{"formula": "the reaction 3 MoH2Cp2(g) + SiH3N(CH3)2(g) → Mo3Si(s) + 6 CpH(g) + CH3NCH2(g) + 2 H2(g)", "xc": "r2SCAN+rVV10//rev-vdW-DF2", "remark": "this method missed its lab check, putting depositions too far uphill", "electronic reaction energy [eV]": 1.14, "reaction free energy with each gas at 1 bar (200 °C) [eV]": -2.60, "reaction free energy with each gas at 1 bar (300 °C) [eV]": -3.38, "reaction free energy with each gas at 1 bar (400 °C) [eV]": -4.13}
{"formula": "conversion of MoCl5(g) + 5/4 Si2H6(g) into Mo(s) + 5/2 SiCl2(g) + 15/4 H2(g)", "xc": "r2SCAN+rVV10//rev-vdW-DF2", "remark": "this method missed its lab check, putting depositions too far uphill", "electronic reaction energy [eV]": 0.83, "reaction free energy with each gas at 1 bar (200 °C) [eV]": -1.82, "reaction free energy with each gas at 1 bar (300 °C) [eV]": -2.31, "reaction free energy with each gas at 1 bar (400 °C) [eV]": -2.81}
{"formula": "reaction 4/3 AlH3(N(CH3)3)(g) + 1/2 [RhCl(CO)2]2(g) → RhAl(s) + 1/3 AlCl3(g) + 4/3 N(CH3)3(g) + 2 CO(g) + 2 H2(g)", "xc": "optB88-vdW//rev-vdW-DF2", "remark": "this method missed its lab check, putting depositions too far uphill", "electronic reaction energy [eV]": -1.32, "reaction free energy with each gas at 1 bar (200 °C) [eV]": -3.84, "reaction free energy with each gas at 1 bar (300 °C) [eV]": -4.32, "reaction free energy with each gas at 1 bar (400 °C) [eV]": -4.80}
{"formula": "reaction Rh(Me-amd)(CO)2(g) + 9/4 O2(g) → Rh(s) + 2 CO2(g) + 2 HCN(g) + 2 CO(g) + 3 H2(g) + 1/2 H2O(g)", "case": "Me-amd: N,N'-dimethylacetamidinate", "xc": "rev-vdW-DF2", "remark": "this method missed its lab check, putting depositions too far uphill", "electronic reaction energy [eV]": -4.18, "reaction free energy with each gas at 1 bar (200 °C) [eV]": -8.92, "reaction free energy with each gas at 1 bar (300 °C) [eV]": -9.74, "reaction free energy with each gas at 1 bar (400 °C) [eV]": -10.57}
{"formula": "reaction WBr5(g) + 3/2 Si3H8(g) → WSi2(s) + 5/2 SiBr2(g) + 6 H2(g)", "xc": "RPBE//rev-vdW-DF2", "remark": "this method missed its lab check, putting depositions too far uphill", "electronic reaction energy [eV]": -0.80, "reaction free energy with each gas at 1 bar (200 °C) [eV]": -4.38, "reaction free energy with each gas at 1 bar (300 °C) [eV]": -5.05, "reaction free energy with each gas at 1 bar (400 °C) [eV]": -5.72}
{"formula": "reaction 9 Mo(s) + SiH(CH3)3(g) → Mo3Si(s) + 3 Mo2C(s) + 5 H2(g)", "xc": "r2SCAN+rVV10//rev-vdW-DF2", "remark": "not checked against measurements", "electronic reaction energy [eV]": -0.13, "reaction free energy with each gas at 1 bar (200 °C) [eV]": -3.01, "reaction free energy with each gas at 1 bar (300 °C) [eV]": -3.42, "reaction free energy with each gas at 1 bar (400 °C) [eV]": -3.84}
{"formula": "the reaction 31 Ni(CH2CHCH2)Cp(g) + 6 Si2Cl6(g) + 18 H2(g) → Ni31Si12(s) + 31 CpH(g) + 31 CH2CCH2(g) + 36 HCl(g)", "xc": "RPBE//rev-vdW-DF2", "remark": "this method missed its lab check, putting depositions too far uphill", "electronic reaction energy [eV]": 26.24, "reaction free energy with each gas at 1 bar (200 °C) [eV]": -10.11, "reaction free energy with each gas at 1 bar (300 °C) [eV]": -17.08, "reaction free energy with each gas at 1 bar (400 °C) [eV]": -23.89}
{"formula": "reaction Ru(tmm)(CO)3(g) + 3 O2(g) → Ru(s) + 2 CO2(g) + 5 CO(g) + 3 H2(g)", "case": "tmm: trimethylenemethane", "xc": "rev-vdW-DF2", "remark": "this method missed its lab check, putting depositions too far uphill", "electronic reaction energy [eV]": -7.10, "reaction free energy with each gas at 1 bar (200 °C) [eV]": -11.72, "reaction free energy with each gas at 1 bar (300 °C) [eV]": -12.54, "reaction free energy with each gas at 1 bar (400 °C) [eV]": -13.35}
{"formula": "reaction 3 RhCl(PF3)2(g) + 11/2 SiH4(g) → Rh3Si4(s) + 6 PF3(g) + 3/2 SiCl2(g) + 11 H2(g)", "xc": "rev-vdW-DF2", "remark": "this method missed its lab check, putting depositions too far uphill", "electronic reaction energy [eV]": -6.29, "reaction free energy with each gas at 1 bar (200 °C) [eV]": -12.78, "reaction free energy with each gas at 1 bar (300 °C) [eV]": -13.98, "reaction free energy with each gas at 1 bar (400 °C) [eV]": -15.19}
{"formula": "reaction Ir(EtCp)(cod)(g) + 15 (CH3)2NNH2(g) → Ir(s) + 15 CH3NCH2(g) + 15 HCN(g) + 51/2 H2(g)", "case": "cod: 1,5-cyclooctadiene", "xc": "RPBE//rev-vdW-DF2", "remark": "this method missed its lab check, putting depositions too far uphill", "electronic reaction energy [eV]": 21.42, "reaction free energy with each gas at 1 bar (200 °C) [eV]": -13.71, "reaction free energy with each gas at 1 bar (300 °C) [eV]": -19.48, "reaction free energy with each gas at 1 bar (400 °C) [eV]": -25.33}
{"formula": "reaction Ni(CH2CHCH2)Cp(g) + 2 SiH4(g) → NiSi2(s) + 8/5 CpH(g) + 21/5 H2(g)", "xc": "optB88-vdW//rev-vdW-DF2", "remark": "this method missed its lab check, putting depositions too far uphill", "electronic reaction energy [eV]": -1.36, "reaction free energy with each gas at 1 bar (200 °C) [eV]": -2.98, "reaction free energy with each gas at 1 bar (300 °C) [eV]": -3.27, "reaction free energy with each gas at 1 bar (400 °C) [eV]": -3.58}
{"formula": "the reaction 8 NiSi2(s) + Ni(PF3)4(g) → 9 NiSi(s) + 4 SiP(s) + 3 SiF4(g)", "xc": "optB88-vdW//rev-vdW-DF2", "remark": "this method missed its lab check, putting depositions too far uphill", "electronic reaction energy [eV]": -11.24, "reaction free energy with each gas at 1 bar (200 °C) [eV]": -12.45, "reaction free energy with each gas at 1 bar (300 °C) [eV]": -12.67, "reaction free energy with each gas at 1 bar (400 °C) [eV]": -12.89}
{"formula": "the reaction Ti(N(CH3)2)2Cl2(g) + 1/2 [AlCl3]2(g) + 3/2 H2(g) → TiAl(s) + 2 CH3NCH2(g) + 5 HCl(g)", "xc": "rev-vdW-DF2", "remark": "this method missed its lab check, putting depositions too far uphill", "electronic reaction energy [eV]": 8.98, "reaction free energy with each gas at 1 bar (200 °C) [eV]": 5.93, "reaction free energy with each gas at 1 bar (300 °C) [eV]": 5.37, "reaction free energy with each gas at 1 bar (400 °C) [eV]": 4.81}
{"formula": "the reaction 86 TiAl(s) + [Al(N(CH3)2)3]2(g) → 44 TiAl2(s) + 6 Ti2N(s) + 18 TiH2(s) + 12 TiC(s)", "xc": "optB88-vdW//rev-vdW-DF2", "remark": "this method missed its lab check, putting depositions too far uphill", "electronic reaction energy [eV]": -54.20, "reaction free energy with each gas at 1 bar (200 °C) [eV]": -52.55, "reaction free energy with each gas at 1 bar (300 °C) [eV]": -51.57, "reaction free energy with each gas at 1 bar (400 °C) [eV]": -50.66}
{"formula": "the reaction Ru(C6H6)(chd)(g) + 1/3 Si3H8(g) → RuSi(s) + 2 C6H6(g) + 7/3 H2(g)", "case": "chd: 1,3-cyclohexadiene", "xc": "RPBE//rev-vdW-DF2", "remark": "this method missed its lab check, putting depositions too far uphill", "electronic reaction energy [eV]": -2.61, "reaction free energy with each gas at 1 bar (200 °C) [eV]": -4.63, "reaction free energy with each gas at 1 bar (300 °C) [eV]": -4.99, "reaction free energy with each gas at 1 bar (400 °C) [eV]": -5.35}
{"formula": "reaction IrCl(CO)3(g) + 3/2 SiH2Cl2(g) → IrSi(s) + 1/2 SiCl2(g) + 3 CO(g) + 3 HCl(g)", "xc": "r2SCAN+rVV10//rev-vdW-DF2", "remark": "this method missed its lab check, putting depositions too far uphill", "electronic reaction energy [eV]": 2.94, "reaction free energy with each gas at 1 bar (200 °C) [eV]": 0.20, "reaction free energy with each gas at 1 bar (300 °C) [eV]": -0.33, "reaction free energy with each gas at 1 bar (400 °C) [eV]": -0.85}